Task: estimate the DFT-r2SCAN result for an O atom (bonded to 4 Zn; 3.21 Å from the defect) at an O vacancy (charge 0; the missing O was bonded to 1 In, 1 Ga and 1 Zn; nearest metals Ga at 1.7 Å, Zn at 1.8 Å, In at 2.4 Å, Zn at 3.2 Å and In at 3.4 Å) in a-InGaZnO4 (remark: such values missed their lab check; a learned potential made the glass).
Answer: ¹⁷O quadrupole coupling constant (C_Q) 1.65 MHz and quadrupolar asymmetry 0.61

Q: What does ωB97M-V//ωB97X-D3(BJ) give for gaseous ZrCl2(NEtMe) (name: dichloro(ethylmethylamido)zirconium)?
A: The Zr 4d AO contribution to the ionized MO (vertical ionization) is 70 %, the Zr 5s AO contribution to the ionized MO (vertical ionization) is 25 %, the proportion of the orbital losing an electron on vertical ionization that is not described by the free atoms' occupied shells is 4 % and the RMS radius of the vertically ionized orbital is 1.6 Å.

Q: What does DFT-r2SCAN give for the 12 non-hydroxyl O atoms (those within 4 Å of the defect) at interstitial H (charge -1; as a hydroxyl; nearest metals Zn at 2.6 Å, In at 2.8 Å, In at 2.9 Å, In at 3.1 Å and In at 3.1 Å) in amorphous In-Ga-Zn oxide (In:Ga:Zn = 5:1:3) (remark: not checked against measurements; a learned potential made the glass; metals trap two of the electrons, and in HSE06 such forms are almost never as stable as charge +1; includes a lasting rearrangement of the glass; without the cell's charged background, about 0.2 eV higher per unit of positive charge)?
A: The average initial-state O 1s core-level binding energy shift relative to the same atoms in the defect-free structure is -0.16 eV.

Task: estimate the r2SCAN-D4//ωB97X-D3(BJ) result for the loss of H⁻ from NbH4 on gas-phase electron attachment to leave neutral NbH3 (remark: not checked against measurements; a structure keeps a stray imaginary mode).
Answer: Eth (thermochemical, 0 K) 2.02 eV

Task: estimate the DFT (LDA) result for SrTiO3 (perovskite, 4 f.u. cell, 1 Zr in place of Ti) ((111) film clamped to the lattice of SrRuO3, space group P1, pseudocubic axes a ≤ b ≤ c) (remark: the same calculation in r2SCAN+rVV10 missed its lab check; for one orientation of the dopants; the cell is polar, so this may be a frozen ferroelectric's response; r2SCAN+rVV10 missed a lab check of how strain shifts anatase's soft mode; omits the quantum motion that keeps real SrTiO3 non-polar).
Answer: soft phonon frequency for polarization along a 52 cm-1, soft-mode wavenumber along b 69 cm-1, frequency of the soft mode polarized along c 148 cm-1, a-axis soft-mode contribution normalized to the a-axis ionic dielectric constant 0.41, Δε_soft/ε_ion along b 0.18 and soft-mode fraction of the ionic dielectric tensor component ε_ion,cc 0.12

Task: estimate the harmonic transition-state theory on optB88-vdW//rev-vdW-DF2 result for OH* → H* + O* on Co(0001) (remark: the same calculation in rev-vdW-DF2 missed its lab check on barriers).
Answer: decadic logarithm of the forward rate coefficient in s⁻¹ at 200 °C 3.6, decadic logarithm of the forward rate coefficient in s⁻¹ at 300 °C 5.2, decadic logarithm of the forward rate coefficient in s⁻¹ at 400 °C 6.4 and log10 of the reverse rate coefficient in s⁻¹ per surface site at 300 °C, for unit coverages of the reacting species 2.3

Q: What does B2GP-PLYP-D3(BJ)//ωB97X-D3(BJ) give for the gas-phase dissociative ionization e⁻ + Si(NH2)(NMe2) → Si(NMe2)⁺ + NH2 + 2 e⁻ (remark: not checked against measurements)?
A: The Eth (thermochemical, 0 K) is 10.49 eV.

Q: What does B2GP-PLYP-D3(BJ)//ωB97X-D3(BJ) give for gaseous Ge(CF3)⁻ (triplet, anion of: (trifluoromethyl)germanium) (remark: the singlet is spin-contaminated, so the true gap is probably about twice this)?
A: The ΔE(triplet → singlet) excluding zero-point energy is 0.25 eV.

Task: estimate the RPBE on rescaled rev-vdW-DF2 geometries result for the Si-terminated PtSi(011) slab with N substituted at one Si site 1.9 Å below the surface (lattice constants ordered b < a < c, nitrogen displaced from the site upon relaxation) (remark: the same calculation in rev-vdW-DF2 missed its lab check on pure metals; metastable, as a structure with a displaced host atom lies lower; reference state: a whole plane shifted sideways, so it may depend on the slab's size).
Answer: energy of segregation from the corresponding site 5.1 Å deep to this site (negative if favorable) -0.01 eV

Task: estimate the HSE06 ΔSCF result for a C atom (bonded to 1 H at 1.09 Å and 3 Si at 1.86 to 1.88 Å; 0.8 Å into the 4H-SiC from the interface at the C face (000-1) of 4H-SiC) in a stack of SiO2/4H-SiC (polar faces, model 4) (remark: atoms' shifts narrowly missed their lab check; one small model of the interface).
Answer: C 1s BE shift (reference: mean peak position inside the 4H-SiC) 0.25 eV

Q: What does DFT-PBEsol give for wurtzite-structure AlN (film orientation (0001), biaxial strain 0%, domain state: single) (remark: not checked against measurements)?
A: The elastic constant C11 is 378 GPa, the elastic constant C12 is 136 GPa, the elastic constant C13 is 107 GPa, the elastic constant C33 is 354 GPa and the elastic constant C44 is 111 GPa.

Task: estimate the ωB97M-V/SMD//B3LYP-D4 with no outer waters result for [Zn(CH5N)(H2O)5]²⁺(aq) (octahedral, singlet, ligand bound by 1 amine N; ligand, in any protonation state: methylamine).
Answer: Zn–N(amine) Wiberg bond index 0.19, lowest Zn–H2O bond order (Wiberg) 0.10 and max Wiberg BO for Zn–aqua bonds 0.11

Q: What does transition-state theory with Eckart tunneling on ωB97M-V//ωB97X-D3(BJ) give for the gas-phase silylation Pt(CH3)3Cp + SiH4 → Pt(SiH3)(CH3)3 + CpH (remark: not checked against measurements)?
A: The log₁₀ reaction probability per collision (100 °C, high-pressure limit) is -25.0, the log₁₀ reaction probability per collision (200 °C, high-pressure limit) is -20.9, the log₁₀ reaction probability per collision (300 °C, high-pressure limit) is -18.1 and the log₁₀ reaction probability per collision (400 °C, high-pressure limit) is -16.1.

Task: estimate the DFT-r2SCAN result for diffusion of the Si vacancy along the (111) twin boundary in MnP-type NiSi (remark: not checked against measurements).
Answer: point-defect segregation energy from bulk NiSi (negative if exothermic) -0.20 eV

Task: estimate the transition-state theory on RPBE with PBEsol's prefactor result for a single Cu adatom on Ru(0001) with Sb in a quarter of its top layer (remark: not checked against measurements; the added element's arrangement is assumed; the prefactor is assumed, and may be tenfold off).
Answer: Γex per path for adatom exchange with a surface atom at 25 °C 0.047 s⁻¹, Γex per path for adatom exchange with a surface atom at 100 °C 27 s⁻¹, Γex per path for adatom exchange with a surface atom at 250 °C 38000 s⁻¹ and Γex per path for adatom exchange with a surface atom at 400 °C 2.1e+06 s⁻¹

Task: estimate the r2SCAN+rVV10 on rescaled rev-vdW-DF2 geometries result for a single Cu-for-Ta substitution in the uppermost atomic plane of Ta(110) (remark: the same calculation in rev-vdW-DF2 missed its lab check on pure metals).
Answer: ΔE_sub (Cu from Cu(s), Ta to Ta(s)) 0.11 eV and energy of segregation from the corresponding site 4.6 Å deep to this site (negative if favorable) -0.60 eV

Task: estimate the LAK on r2SCAN geometries result for a Zn atom (bonded to 4 O; 3.43 Å from the defect) at an O vacancy holding two H (charge +2; as one H on metal and a hydroxyl; the missing O was bonded to 4 In; nearest metals In at 2.0 Å, In at 2.1 Å, In at 2.4 Å, In at 2.6 Å and In at 3.5 Å) in amorphous InZnO_x (In/Zn = 1/1) (remark: such values missed their lab check; a learned potential made the glass).
Answer: ⁶⁷Zn quadrupolar coupling constant C_Q 12.8 MHz

Task: estimate the DFT-HSE06 result for Al on Ti's site in a stack of monoclinic HfO2(001) between Ti3AlC(001) electrodes (7.5×10¹³ cm⁻² in the electrode's outermost atomic plane at interface 1, on a site with bonds to 4 Al, 1 C and 1 O) (remark: one site in one model; run without spin; only its sign was checked against measurements).
Answer: electron barrier shift (positive for an increase in effective work function) 0.13 eV

Task: estimate the DFT-r2SCAN result for S substituting for Ni at the Σ9 (221)[1-10] symmetric tilt grain boundary in CsCl-type NiAl (substituting on the most open Ni site, one solute atom per 0.74 nm²) (remark: not checked against measurements).
Answer: segregation energy relative to a substitutional site in bulk NiAl (negative = favorable segregation) -0.98 eV

Q: What does HSE06 ΔSCF give for a Si atom (bonded to 1 H at 1.49 Å, 2 Si at 2.36 to 2.44 Å and 1 Ge at 2.41 Å; 0.5 Å into the Si0.75Ge0.25 from the Si0.75Ge0.25/SiO2 interface at the channel's upper face) in a stack of HfO2/SiO2 gate stack on Si0.75Ge0.25(001) biaxially strained to Si (remark: atoms' shifts narrowly missed their lab check; one small model of the interface; the alloy is an ordered stand-in; the frozen core made Si's shifts 12% too large in test molecules)?
A: The Si 2p core-electron binding energy shift (ΔCEBE), with the Si0.75Ge0.25 interior average set to zero is 0.24 eV.

Q: What does B3LYP-D4/C-PCM give for the second transition state in the aqueous cleavage of the Si-O bond of Si(OH)3-OSi(OH)3 (a cluster model of SiO2) by HF with H3PO4 (3 further explicit waters, etchant at 1 mol/L, its parts already together, associative path; at this point: H transfer)?
A: The interatomic distance r(Si-O) for the bond to the departing group is 1.840 Å and the magnitude of the imaginary frequency ν‡ is 412 cm-1.

Q: What does r2SCAN+rVV10 give for a substrate-free HfO2 film 5 cation layers thick, cut parallel to the (101) plane of the tetragonal P42/nmc crystal (indices referred to a 3.6 × 3.6 × 5.2 Å cell, 4 O adsorbed as peroxide per 45 Å² surface cell on each side) (remark: not checked against measurements; the film left that phase as it relaxed, and what it became depends on the search)?
A: The avg. O bond length (O CN = 3, higher-E_vac side) is 2.08 Å, the average Bader charge of 3-fold cation-coordinated oxygen at the higher-vacuum-level surface is -1.30 e, the avg. O bond length (O CN = 4, higher-E_vac side) is 2.17 Å, the average Bader charge of 4-fold cation-coordinated oxygen at the higher-vacuum-level surface is -1.32 e, the mean bond length of peroxide O bound to 2 cations (at the face with the higher vacuum level) is 2.20 Å and the mean Bader charge of peroxide O bound to 2 cations (at the face with the higher vacuum level) is -0.63 e.

Task: estimate the ωB97M-V//ωB97X-D3(BJ) result for gaseous Ti(tBu)Cl3 (name: (tert-butyl)trichlorotitanium) (remark: the ion is at best metastable).
Answer: positive-ion energy change on relaxing from the neutral's geometry -0.70 eV

Q: What does harmonic transition-state theory on RPBE//rev-vdW-DF2 give for NH3(a) → NH2(a) + H(a) on the Al-terminated (001) face of θ-CuAl2?
A: The decadic logarithm of the forward rate coefficient in s⁻¹ at 200 °C is 4.3, the decadic logarithm of the forward rate coefficient in s⁻¹ at 300 °C is 5.8, the decadic logarithm of the forward rate coefficient in s⁻¹ at 400 °C is 6.8, the log10 of the reverse rate coefficient in s⁻¹ per surface site at 300 °C, for unit coverages of the reacting species is 2.7 and the log10 of the probability of reaction per surface impingement from the gas at 300 °C is -5.3.

Q: What does PBEsol ΔSCF on HSE06 geometries give for an N atom (bonded to 1 H at 1.04 Å, 2 Si at 1.78 to 1.89 Å and 1 Ga at 2.19 Å; 3.2 Å from the defect's centre; 1.5 Å into the amorphous Si3N4 from the interface at the metal face (0001) of Al0.25Ga0.75N) at interstitial H (charge +1; 1.5 Å into the amorphous Si3N4 from the interface at the metal face (0001) of Al0.25Ga0.75N) in a stack of Si3N4 on the polar faces of Al0.25Ga0.75N (remark: atoms' shifts narrowly missed their lab check; one small model of the interface; includes this model's interface dipole)?
A: The shift in the nitrogen 1s core-electron binding energy from its mean inside the pristine Al0.25Ga0.75N is 1.58 eV, the N 1s initial-state shift with respect to the average binding energy in the interior of the Al0.25Ga0.75N without the defect is 1.09 eV and the screening contribution to the N 1s core-level shift, referenced to the average inside the Al0.25Ga0.75N without the defect is 0.49 eV.

Q: What does ωB97X-D3(BJ) give for the gas-phase protolysis CuCl + N2H4 → Cu(NH2NH) + HCl?
A: The length of the reacting Cu–Cl bond in the first reactant is 2.08 Å, the Cu-Cl Mayer BO (reacting bond, reactant 1) is 0.94, the Hirshfeld charge q_Cu in reactant 1 is 0.42 e, the reacting H-N bond distance in reactant 2 is 1.02 Å and the MBO(H–N) for the reacting bond in the second reactant is 0.99.

Q: What does r2SCAN+rVV10 give for tetragonal (P42/nmc) Hf0.5Zr0.5O2 with Y on 3.12% of the cation sites, Gd on 3.12% of the cation sites and compensating vacancies on 1.56% of the O sites (stress-free, one quasi-random Hf15Zr15YGdO63 cell)?
A: The average Born effective charge of Y is 3.97 e, the average Born effective charge of Hf is 5.28 e, the average Born effective charge of Zr is 5.39 e, the average Born effective charge of Gd is 4.06 e and the average Born effective charge of O is -2.67 e.

Task: estimate the LAK + Boltzmann transport with a constant mean free path result for β′-TaRu (DFT-r2SCAN optimised crystal structure) (remark: not checked against measurements; the lattice has imaginary phonons at 295 K in one or more functionals).
Answer: Δρ⊥/ρ0 (orbital, averaged over three axes, Bλ = 100 T·nm) 0.40 %, Δρ⊥/ρ0 (orbital, averaged over three axes, Bλ = 1000 T·nm) 18 %, three-axis-averaged longitudinal orbital magnetoresistance at Bλ = 100 T·nm 0.18 % and three-axis-averaged longitudinal orbital magnetoresistance at Bλ = 1000 T·nm 6.9 %

Q: What does LAK on r2SCAN geometries give for a Zn atom (bonded to 5 O; 2.59 Å from the defect) at interstitial H (charge +1; as a hydroxyl; nearest metals Ga at 2.6 Å, Zn at 2.6 Å, Ga at 2.6 Å, Ga at 2.9 Å and Ga at 3.3 Å) in amorphous In-Ga-Zn oxide (In:Ga:Zn = 2:3:1) (remark: such values missed their lab check; a learned potential made the glass)?
A: The ⁶⁷Zn quadrupolar coupling constant C_Q is 8.7 MHz.

Q: What does r2SCAN-D4//ωB97X-D3(BJ) give for the gas-phase ion-pair formation e⁻ + ZnEt2(SMe2) → ZnEt(SMe2)⁺ + C2H5⁻ + e⁻ (remark: not checked against measurements)?
A: The Eth (thermochemical, 0 K) is 8.04 eV.

Q: What does r2SCAN+rVV10 give for initially bare Mo(100), after adsorbing 5.1 Cl per nm² (0.79 nm² cell) (remark: a rebuilt layer, which a real surface needn't reach; r2SCAN+rVV10's magnetism here may be an artefact)?
A: The mean atoms-in-molecules (AIM) charge by Bader partitioning for added Cl with Mo coordination number 2 is -0.62 e and the r(Cl-Mo), average bond length for added Cl atoms bonded to 2 Mo is 2.482 Å.

Task: estimate the ωB97M-V/SMD//B3LYP-D4 result for the SiF2-Si + F⁻ reaction in water (Si–Si cleavage, (100)-like edge of the H-capped Si10 cage) (3 added explicit waters, c(etchant) = 1 mol/L, along the associative path) (remark: this method missed its lab check).
Answer: maximum Gibbs energy rise from the reactants or any minimum to a later transition state at 25 °C 42.3 kJ/mol and lg(k/s⁻¹) per bond from Eyring theory at 25 °C and c(etchant) = 1 mol/L 5.4